Relaxed structures from a DFT study of S on Zn's site at the perfect screw dislocation in ZnS (F-43m)

They can include metastable forms and reference structures, such as a clean host or a free molecule. Learned potentials proposed many of the starting structures, and made any amorphous part.

The defect in the dipole's cell (S289Zn287, charge -1, net moment 1 μB), relaxed in r2SCAN:
576
Lattice="20.1315 -18.6379 1.9058 19.5898 18.6379 -1.9058 0 0 15.2456" pbc="T T T"
Zn 13.939 9.657 -0.702
Zn 27.172 9.759 -0.722
S 13.933 11.978 -0.691
Zn 24.969 6.64 -0.588
S 24.97 8.976 -0.578
S 22.771 5.846 -0.496
Zn 18.357 6.57 -0.509
S 18.359 8.901 -0.549
Zn 20.552 9.701 -0.506
Zn 16.122 12.766 -0.493
S 20.549 12.032 -0.424
Zn 22.739 12.834 -0.44
S 16.094 15.088 -0.289
S 22.706 15.163 -0.232
Zn 18.27 15.895 -0.192
S 35.107 -0.47 0.142
S 1.895 -0.384 0.142
Zn 4.068 0.428 0.205
Zn 37.259 0.354 0.158
Zn 25.178 -2.675 0.317
Zn 11.925 -2.743 0.409
S 8.478 -0.345 0.405
S 4.032 2.75 0.443
S 29.66 -3.437 0.555
Zn 6.22 3.536 0.622
Zn 32.595 3.429 0.696
S 6.222 5.862 0.673
Zn 29.649 -5.765 0.769
S 32.704 5.792 0.811
Zn 8.431 6.608 0.895
Zn 10.627 9.719 0.946
S 30.47 2.647 1.008
Zn 9.791 -5.757 1.135
Zn 31.897 -2.788 1.099
S 10.657 2.679 1.078
S 12.849 5.777 1.131
Zn 28.27 6.662 1.102
Zn 10.642 0.353 1.169
S 15.053 8.877 1.213
S 28.272 8.995 1.167
S 7.585 -6.54 1.313
Zn 12.867 3.443 1.286
S 26.069 5.88 1.31
Zn 15.053 6.55 1.288
Zn 17.248 9.668 1.35
Zn 23.862 9.738 1.341
S 9.809 -3.424 1.363
S 31.873 -0.458 1.43
Zn 26.074 3.542 1.418
S 19.47 5.807 1.405
Zn 21.665 6.606 1.41
S 21.666 8.94 1.393
S 17.246 11.996 1.407
S 23.861 12.072 1.445
S 17.286 2.675 1.47
S 23.878 2.746 1.542
Zn 19.48 3.475 1.533
Zn 19.434 12.795 1.49
Zn 5.296 -2.66 1.624
S 15.133 -0.461 1.588
Zn 17.32 0.346 1.686
S 19.404 15.121 1.686
Zn 21.582 15.932 1.698
S 21.727 -0.392 1.793
S 28.223 -0.387 1.788
Zn 23.91 0.416 1.784
S 19.661 -3.517 2.079
Zn 15.26 -2.766 2.089
Zn 21.85 -2.713 2.107
S 5.179 -0.355 2.091
S 38.312 -0.425 2.072
Zn 0.769 0.385 2.069
Zn 33.979 0.362 2.064
Zn 19.748 -15.157 2.315
Zn 19.704 -5.843 2.301
S 13.086 -3.556 2.321
S 26.27 -3.489 2.262
Zn 7.347 0.452 2.313
S 17.565 -15.958 2.364
S 19.741 -12.826 2.432
Zn 21.933 -12.033 2.445
S 21.931 -9.703 2.433
S 17.513 -6.641 2.358
S 24.114 -6.589 2.374
Zn 28.468 -2.64 2.368
Zn 15.31 -12.09 2.54
Zn 17.517 -8.972 2.456
Zn 24.129 -8.915 2.501
Zn 26.318 -5.807 2.486
S 33.819 2.668 2.527
S 7.336 2.768 2.539
S 15.322 -9.752 2.589
Zn 13.105 -5.871 2.562
S 28.555 -9.699 2.69
S 30.74 -6.591 2.726
Zn 31.584 6.59 2.734
Zn 29.392 3.52 2.838
S 9.54 5.812 2.831
Zn 10.896 -8.908 2.882
Zn 9.54 3.48 2.938
S 11.735 8.91 2.881
S 10.899 -6.57 2.996
S 29.37 5.876 2.973
Zn 11.745 6.579 3.007
Zn 32.933 -5.821 3.081
S 30.757 -0.654 3.109
Zn 13.938 9.675 3.091
Zn 27.171 9.767 3.098
S 13.936 12.001 3.079
Zn 6.469 -5.777 3.248
S 32.884 -3.496 3.175
S 11.814 -0.52 3.226
S 13.972 2.648 3.224
S 16.164 5.772 3.209
Zn 24.967 6.645 3.223
S 24.97 8.981 3.237
S 27.182 2.774 3.312
S 22.771 5.848 3.319
Zn 18.359 6.57 3.3
S 18.362 8.901 3.259
Zn 20.555 9.7 3.302
Zn 16.128 12.779 3.303
Zn 8.599 -2.616 3.417
Zn 13.99 0.308 3.444
Zn 16.17 3.44 3.352
Zn 22.779 3.514 3.439
S 20.552 12.031 3.384
Zn 22.743 12.832 3.369
S 6.428 -3.44 3.481
Zn 35.066 -2.764 3.517
S 20.587 2.711 3.457
S 16.103 15.102 3.487
S 18.438 -0.425 3.625
Zn 27.117 0.436 3.586
S 22.709 15.162 3.574
Zn 18.281 15.897 3.602
S 24.955 -0.375 3.735
Zn 20.624 0.383 3.677
S 1.897 -0.388 3.943
S 16.37 -3.547 4.014
S 22.952 -3.491 4.045
Zn 18.552 -2.743 3.964
S 34.931 -0.451 4.008
Zn 37.137 0.341 3.992
Zn 4.069 0.427 4.012
Zn 25.148 -2.687 4.113
S 20.86 -15.926 4.209
S 20.81 -6.612 4.221
Zn 11.927 -2.742 4.221
S 8.48 -0.346 4.215
Zn 16.422 -15.189 4.291
Zn 23.046 -15.126 4.258
Zn 18.625 -12.069 4.345
Zn 20.821 -8.942 4.333
Zn 16.406 -5.871 4.26
Zn 23.005 -5.816 4.259
S 4.03 2.749 4.254
S 16.431 -12.853 4.428
S 23.042 -12.797 4.354
S 18.627 -9.735 4.359
S 25.236 -9.686 4.425
S 27.423 -6.593 4.426
S 29.58 -3.508 4.403
Zn 6.218 3.535 4.433
Zn 25.238 -12.013 4.472
Zn 14.211 -8.979 4.507
S 14.215 -6.649 4.457
Zn 32.726 3.478 4.487
S 6.22 5.86 4.486
Zn 27.442 -8.918 4.571
Zn 29.63 -5.814 4.613
S 32.708 5.819 4.618
Zn 8.43 6.604 4.708
S 12.002 -9.704 4.757
S 30.463 2.928 4.832
Zn 10.631 9.702 4.765
Zn 9.793 -5.755 4.947
S 10.658 2.679 4.889
S 12.85 5.777 4.941
Zn 28.272 6.647 4.897
Zn 10.643 0.353 4.98
Zn 30.28 0.698 4.974
S 15.053 8.881 5.007
S 28.274 8.986 4.979
S 7.586 -6.535 5.128
Zn 31.699 -2.617 5.058
Zn 12.868 3.443 5.096
S 26.069 5.884 5.123
Zn 15.053 6.552 5.091
S 9.811 -3.422 5.176
Zn 26.075 3.55 5.202
S 19.469 5.808 5.216
Zn 21.663 6.609 5.222
S 21.665 8.943 5.206
Zn 17.248 9.672 5.154
Zn 23.86 9.74 5.154
S 17.247 12 5.206
S 17.286 2.675 5.281
Zn 19.478 3.477 5.346
S 23.86 12.075 5.258
Zn 19.435 12.799 5.295
Zn 5.3 -2.661 5.432
S 15.133 -0.462 5.4
S 23.881 2.751 5.356
S 28.238 -0.326 5.536
Zn 17.319 0.346 5.5
S 19.409 15.125 5.485
Zn 21.588 15.935 5.504
S 21.716 -0.391 5.616
Zn 23.893 0.425 5.617
S 38.318 -0.422 5.843
S 19.657 -3.517 5.894
Zn 15.26 -2.767 5.901
Zn 21.844 -2.712 5.923
S 5.183 -0.356 5.897
Zn 0.773 0.389 5.86
Zn 33.806 0.319 6.013
Zn 19.733 -15.168 6.127
Zn 19.703 -5.843 6.114
S 13.086 -3.557 6.133
S 26.263 -3.454 6.075
Zn 7.349 0.451 6.122
S 17.542 -15.965 6.172
S 19.735 -12.834 6.244
S 21.932 -9.703 6.246
S 17.513 -6.639 6.171
S 24.119 -6.579 6.187
Zn 28.456 -2.636 6.188
Zn 21.928 -12.035 6.257
Zn 17.521 -8.969 6.267
Zn 24.13 -8.908 6.314
Zn 26.323 -5.785 6.297
S 31.658 -0.502 6.316
S 33.82 2.659 6.345
S 7.337 2.766 6.35
Zn 15.323 -12.077 6.351
S 15.324 -9.744 6.401
Zn 13.105 -5.873 6.375
S 28.556 -9.704 6.503
S 30.762 -6.612 6.543
S 9.539 5.809 6.643
Zn 31.601 6.598 6.56
Zn 10.895 -8.909 6.693
Zn 9.54 3.477 6.749
S 11.739 8.899 6.698
S 10.899 -6.571 6.809
Zn 29.34 3.601 6.79
S 29.372 5.915 6.806
Zn 11.746 6.57 6.821
Zn 32.966 -5.853 6.88
S 32.957 -3.543 6.948
Zn 13.947 9.65 6.899
Zn 27.171 9.762 6.908
S 13.953 11.969 6.885
S 11.813 -0.521 7.038
S 13.972 2.647 7.035
S 16.162 5.773 7.015
Zn 24.965 6.647 7.036
S 24.969 8.982 7.05
Zn 6.468 -5.774 7.063
S 27.166 2.795 7.125
S 22.769 5.852 7.132
Zn 18.356 6.573 7.109
S 18.358 8.904 7.066
Zn 20.551 9.704 7.112
Zn 16.137 12.768 7.114
Zn 8.6 -2.617 7.229
Zn 16.169 3.441 7.162
S 20.549 12.035 7.194
Zn 22.74 12.836 7.18
S 6.428 -3.438 7.294
Zn 35.121 -2.765 7.319
Zn 13.989 0.307 7.256
S 20.587 2.715 7.271
Zn 22.778 3.52 7.252
S 16.131 15.088 7.298
S 18.437 -0.422 7.442
Zn 27.162 0.47 7.424
S 22.708 15.166 7.385
Zn 18.301 15.898 7.411
S 25 -0.359 7.541
Zn 20.62 0.387 7.5
S 1.903 -0.383 7.739
S 16.37 -3.546 7.827
Zn 18.551 -2.741 7.779
S 35.062 -0.462 7.793
Zn 4.075 0.43 7.816
Zn 37.221 0.354 7.785
S 22.958 -3.482 7.859
Zn 25.15 -2.675 7.94
S 20.859 -15.923 8.018
S 20.813 -6.609 8.033
Zn 11.926 -2.743 8.032
S 8.48 -0.346 8.026
Zn 16.427 -15.199 8.108
Zn 23.046 -15.122 8.068
Zn 20.822 -8.939 8.144
Zn 16.407 -5.87 8.073
Zn 23.008 -5.809 8.072
S 4.032 2.752 8.063
S 16.427 -12.859 8.24
S 23.044 -12.792 8.165
Zn 18.623 -12.07 8.157
S 18.628 -9.736 8.171
S 25.245 -9.674 8.235
S 27.446 -6.566 8.23
S 29.663 -3.442 8.159
Zn 6.22 3.538 8.243
Zn 25.241 -12.004 8.282
Zn 14.215 -8.976 8.322
S 14.215 -6.648 8.27
Zn 32.718 3.446 8.305
S 6.221 5.863 8.295
Zn 27.451 -8.898 8.378
Zn 29.653 -5.766 8.391
S 32.702 5.789 8.435
Zn 30.49 0.408 8.54
Zn 8.43 6.608 8.518
S 12.005 -9.702 8.571
S 30.493 2.724 8.596
Zn 10.628 9.707 8.57
S 10.658 2.677 8.7
Zn 28.265 6.661 8.738
Zn 9.792 -5.756 8.76
Zn 31.882 -2.718 8.847
Zn 10.643 0.351 8.791
S 12.85 5.772 8.755
S 15.056 8.867 8.822
S 28.273 8.991 8.797
S 7.585 -6.538 8.941
Zn 12.867 3.439 8.908
S 26.066 5.887 8.938
Zn 15.055 6.542 8.904
S 9.81 -3.423 8.989
Zn 26.063 3.556 9.033
S 19.465 5.812 9.028
Zn 21.659 6.613 9.035
S 21.66 8.946 9.018
Zn 17.248 9.667 8.967
Zn 23.856 9.743 8.967
S 17.25 11.994 9.022
S 17.284 2.678 9.094
S 23.855 12.077 9.071
Zn 19.436 12.799 9.109
Zn 5.299 -2.658 9.243
S 15.132 -0.461 9.213
S 23.878 2.751 9.169
Zn 19.476 3.481 9.159
S 28.344 -0.334 9.296
Zn 17.317 0.349 9.316
S 19.415 15.125 9.302
Zn 21.592 15.937 9.318
S 21.737 -0.387 9.428
Zn 23.919 0.424 9.43
S 38.365 -0.42 9.65
S 19.663 -3.515 9.707
Zn 15.259 -2.766 9.714
Zn 21.851 -2.708 9.74
S 5.182 -0.352 9.707
Zn 0.809 0.396 9.67
Zn 33.911 0.264 9.751
Zn 19.744 -15.157 9.941
Zn 19.705 -5.842 9.926
S 13.086 -3.557 9.945
S 26.298 -3.447 9.876
S 31.846 -0.677 9.914
Zn 7.349 0.452 9.932
S 17.558 -15.957 9.987
S 17.514 -6.641 9.982
S 24.13 -6.571 9.996
Zn 28.502 -2.634 9.957
Zn 36.011 3.429 10.019
S 19.74 -12.825 10.056
Zn 21.933 -12.028 10.069
S 21.937 -9.696 10.057
Zn 17.518 -8.973 10.079
Zn 24.135 -8.901 10.124
Zn 26.335 -5.779 10.105
Zn 15.318 -12.091 10.167
S 15.321 -9.755 10.213
Zn 13.105 -5.872 10.187
S 33.825 2.621 10.154
S 7.337 2.768 10.16
S 28.554 -9.699 10.311
S 30.76 -6.605 10.34
Zn 31.597 6.58 10.376
Zn 10.897 -8.909 10.509
S 9.538 5.809 10.453
S 11.735 8.899 10.507
S 10.899 -6.572 10.621
Zn 9.54 3.477 10.56
Zn 29.371 3.497 10.555
S 29.384 5.84 10.593
Zn 11.743 6.571 10.631
Zn 32.986 -5.934 10.703
Zn 13.952 9.62 10.721
Zn 27.166 9.768 10.724
S 13.967 11.932 10.716
S 33.024 -3.643 10.775
S 11.811 -0.521 10.85
S 13.97 2.647 10.848
S 16.159 5.774 10.834
Zn 6.464 -5.773 10.874
S 27.179 2.771 10.926
S 22.765 5.851 10.942
Zn 18.354 6.573 10.924
Zn 24.96 6.648 10.852
S 18.354 8.904 10.884
S 24.966 8.982 10.86
Zn 20.548 9.705 10.927
Zn 16.141 12.756 10.932
Zn 8.595 -2.616 11.043
Zn 16.167 3.442 10.976
S 20.544 12.036 11.012
Zn 22.735 12.837 10.995
S 6.423 -3.436 11.107
Zn 35.154 -2.785 11.137
Zn 13.987 0.307 11.069
S 20.586 2.715 11.081
Zn 22.777 3.519 11.067
S 16.147 15.075 11.123
Zn 27.229 0.451 11.193
S 22.701 15.167 11.205
Zn 18.31 15.897 11.23
S 18.444 -0.421 11.252
S 25.048 -0.361 11.34
Zn 20.631 0.387 11.309
S 16.371 -3.547 11.638
Zn 18.553 -2.74 11.591
S 35.126 -0.475 11.581
S 1.913 -0.382 11.558
Zn 4.082 0.432 11.631
Zn 37.268 0.356 11.586
S 22.979 -3.477 11.669
Zn 25.179 -2.679 11.748
S 20.87 -15.918 11.829
S 20.819 -6.605 11.843
Zn 11.924 -2.743 11.844
S 8.476 -0.345 11.839
Zn 23.054 -15.116 11.88
Zn 16.406 -5.872 11.884
Zn 23.016 -5.805 11.882
S 4.036 2.754 11.875
S 23.049 -12.787 11.976
Zn 18.621 -12.071 11.97
S 18.629 -9.735 11.982
S 25.247 -9.67 12.046
Zn 20.824 -8.937 11.955
S 27.449 -6.563 12.041
S 29.653 -3.435 11.96
S 16.428 -12.866 12.054
Zn 25.245 -12 12.093
Zn 14.211 -8.983 12.133
S 14.214 -6.653 12.081
Zn 32.739 3.431 12.121
Zn 6.223 3.539 12.055
S 6.223 5.864 12.106
Zn 27.453 -8.895 12.19
Zn 29.658 -5.764 12.196
S 32.706 5.785 12.247
Zn 8.431 6.609 12.329
S 12.002 -9.717 12.381
Zn 10.626 9.712 12.379
S 10.656 2.678 12.512
S 30.483 2.823 12.471
Zn 28.275 6.633 12.523
Zn 9.79 -5.756 12.571
Zn 31.864 -2.735 12.554
Zn 10.64 0.352 12.603
S 12.849 5.775 12.567
S 28.275 8.973 12.595
Zn 12.866 3.441 12.721
S 26.071 5.873 12.74
Zn 15.053 6.544 12.725
S 15.052 8.871 12.656
S 7.583 -6.534 12.752
S 9.808 -3.423 12.799
S 19.465 5.81 12.839
Zn 21.66 6.611 12.847
S 21.661 8.944 12.829
Zn 17.246 9.666 12.787
Zn 23.856 9.741 12.779
Zn 30.31 0.62 12.903
S 17.283 2.677 12.905
Zn 26.081 3.54 12.851
S 17.242 11.993 12.85
S 23.856 12.076 12.881
Zn 19.428 12.798 12.929
S 15.132 -0.462 13.023
S 23.888 2.745 12.974
Zn 19.476 3.479 12.97
Zn 5.293 -2.658 13.059
Zn 17.317 0.348 13.123
S 19.4 15.124 13.133
Zn 21.579 15.935 13.139
S 21.755 -0.386 13.232
S 28.27 -0.344 13.177
Zn 23.949 0.418 13.234
S 19.669 -3.513 13.515
Zn 15.258 -2.767 13.524
Zn 21.859 -2.707 13.546
S 31.947 -0.678 13.535
S 5.177 -0.353 13.526
S 38.371 -0.422 13.474
Zn 33.984 0.322 13.498
Zn 0.813 0.396 13.489
Zn 19.707 -5.84 13.736
S 26.311 -3.447 13.695
Zn 7.345 0.452 13.748
S 17.566 -15.957 13.8
Zn 19.749 -15.154 13.751
S 17.516 -6.64 13.792
S 24.132 -6.57 13.808
S 13.085 -3.558 13.755
Zn 28.528 -2.653 13.804
S 19.743 -12.823 13.867
Zn 21.936 -12.026 13.88
S 21.938 -9.695 13.868
Zn 17.518 -8.971 13.89
Zn 24.137 -8.901 13.936
Zn 26.336 -5.778 13.918
Zn 15.317 -12.09 13.978
S 15.322 -9.754 14.024
Zn 13.104 -5.874 13.997
S 33.83 2.636 13.983
S 7.336 2.768 13.973
S 28.555 -9.699 14.121
S 30.754 -6.599 14.151
Zn 31.599 6.59 14.189
Zn 10.894 -8.914 14.317
S 9.539 5.811 14.265
S 11.732 8.908 14.318
S 10.898 -6.575 14.43
Zn 9.539 3.479 14.372
S 29.375 5.901 14.416
Zn 11.743 6.578 14.443
Zn 32.983 -5.932 14.505
S 33.021 -3.642 14.537
Zn 29.392 3.577 14.505
S 16.162 5.771 14.648
Zn 6.464 -5.772 14.686
S 11.812 -0.521 14.661
S 13.971 2.647 14.659
S 27.179 2.789 14.751
Zn 16.168 3.44 14.788
S 6.425 -3.436 14.918
Zn 35.143 -2.788 14.938
Zn 8.596 -2.615 14.853
Zn 13.988 0.307 14.879
S 20.589 2.713 14.888
Zn 22.783 3.513 14.872
S 18.442 -0.423 15.057
Zn 20.63 0.384 15.106
Zn 27.241 0.476 15.111
S 25.041 -0.358 15.165
S 16.372 -3.546 15.447
Zn 18.554 -2.741 15.398
S 22.976 -3.479 15.477
S 20.872 -15.918 15.641
Zn 16.42 -15.202 15.735
Zn 23.056 -15.117 15.691
S 20.817 -6.607 15.653
Zn 16.407 -5.87 15.694
Zn 23.013 -5.807 15.692
S 23.049 -12.789 15.787
Zn 18.623 -12.069 15.78
S 18.629 -9.734 15.793
Zn 20.823 -8.937 15.766
S 16.431 -12.861 15.865
Zn 25.245 -12.003 15.904
S 25.246 -9.674 15.858
Zn 14.214 -8.978 15.944
S 14.216 -6.649 15.891
S 27.445 -6.57 15.853
Zn 27.453 -8.9 16.001
S 12.005 -9.705 16.191
